First-principles data

Within DFT-r2SCAN, hexagonal Be₂Zr (space group P6/mmm) is found to have a lattice parameter along the a axis of 3.813 angstrom, a unit-cell edge length c of 3.252 angstrom, a density of 4.430 g/cm³ and a ⟨d_NN⟩ of 2.380 angstrom. In experiments on it, a = 3.82, c = 3.25 Å (AlB2 type) and the density is 4.429 g/cm³ (X-ray density).
orthorhombic KLiCu₂Br₄ (space group I222) was studied in DFT-HSE06, where its lattice parameter along the a axis equals 6.823 angstrom, its length of lattice vector b equals 8.044 angstrom, its unit-cell edge length c equals 8.581 angstrom, its density equals 3.475 g/cm³, its ⟨d_NN⟩ equals 2.472 angstrom and its min. Cu–1NN distance equals 2.283 angstrom.
Within DFT-r2SCAN, Sc3PtZn3Si2 (space group P-62m) is found to have a lattice parameter along the a axis of 6.571 angstrom, a unit-cell edge length c of 4.045 angstrom, a density of 6.392 g/cm³ and a ⟨d_NN⟩ of 2.602 angstrom.
monoclinic Rb₂H₂Te (space group C2/c) (+0.8% (100) biaxial strain) was studied in DFT-r2SCAN, where its lattice parameter along the a axis equals 10.54 angstrom, its length of lattice vector b equals 6.058 angstrom, its unit-cell edge length c equals 10.55 angstrom, its density equals 3.182 g/cm³, its ⟨d_NN⟩ equals 2.431 angstrom and its min. Rb–1NN distance equals 3.482 angstrom.